{"compound": "SnIr2CsSb", "space_group": "I4mm", "method": "r2SCAN", "theoretical density [g/cm3]": 8.79, "energy above the lowest-energy combination of other phases [meV/atom]": 50, "atomisation energy per atom [eV per atom]": 4.45, "DOS(E_F) [per eV per atom]": 0.23}
{"compound": "VNBr2", "space_group": "C2/m", "system": "orbitals: Br N V", "method": "r2SCAN+rVV10", "V d-orbital contribution to the CBM of an isolated layer [%]": 51}
{"compound": "Pd2SeS3", "space_group": "Cc", "method": "r2SCAN+rVV10", "ΔH_f [eV per atom]": -0.31}
{"compound": "Ba2ZnWO6", "space_group": "Fm-3m", "system": "start: r²SCAN", "method": "G0W0@r2SCAN", "minimum over k of E_c(k) − E_v(k) in r2SCAN-based G0W0 [eV]": 4.85, "r2SCAN-based G0W0 direct–fundamental gap difference [eV]": 0.06}
{"compound": "CoCuBaO3", "space_group": "C2/c", "method": "r2SCAN", "maximum spin polarization of the current over all directions [%]": 0.0, "largest altermagnetic band splitting [eV]": 0.00, "mean altermagnetic spin-splitting energy ⟨ΔE⟩ [eV]": 0.000, "energy by which the lowest altermagnetic ordering is favored over its best non-AM competitor [meV per magnetic atom]": -1.5}
{"compound": "KBe2(BO3)F2 (potassium fluoroboratoberyllate)", "space_group": "R32", "method": "r2SCAN+rVV10", "theoretical density [g/cm3]": 2.54, "energy above the lowest-energy combination of other phases [meV/atom]": -22, "atomisation energy per atom [eV per atom]": 5.89, "measured": "density = 2.41 g/cm³ (single crystal)"}
{"compound": "SnFeSe2", "space_group": "P4/nmm", "method": "PBE", "maximum on-site magnetic moment [Bohr magnetons]": 2.69, "net magnetization [T]": 0.00, "absolute spin polarisation at the Fermi level [%]": 0.0, "energy advantage of parallel spin alignment over the best alternative arrangement [meV per magnetic atom]": -315}
{"compound": "PdAgKCl6", "space_group": "R3", "method": "HSE06", "theoretical smallest valence-to-conduction band separation at the same k-point [eV]": 1.62}
{"compound": "AuHgF4", "space_group": "P-1", "method": "r2SCAN", "ΔH_f [eV per atom]": -1.30}
{"compound": "HgAu2SnSe4", "space_group": "I222", "method": "r2SCAN+rVV10", "shear modulus [GPa]": 12, "Young's modulus [GPa]": 31}
{"compound": "N2S3O2", "space_group": "C2/c", "method": "r2SCAN+D4", "theoretical smallest valence-to-conduction band separation at the same k-point [eV]": 1.76}
{"compound": "CuLi2Ge", "space_group": "F-43m", "method": "r2SCAN", "shear modulus [GPa]": 46, "Young's modulus [GPa]": 113}
{"compound": "BiLuSe3", "space_group": "C2/m", "method": "r2SCAN+rVV10", "ΔH_f [eV per atom]": -1.24}
{"compound": "W9P", "space_group": "Pmm2", "method": "PBE", "theoretical electronic band gap [eV]": 0.00}
{"compound": "SrMg2Pd2", "space_group": "I4/mmm", "method": "r2SCAN", "theoretical density [g/cm3]": 5.01, "energy above the lowest-energy combination of other phases [meV/atom]": 150, "atomisation energy per atom [eV per atom]": 3.14, "DOS(E_F) [per eV per atom]": 0.37}
{"compound": "FeCrSi2", "space_group": "P21", "method": "r2SCAN", "ΔH_f [eV per atom]": -0.21}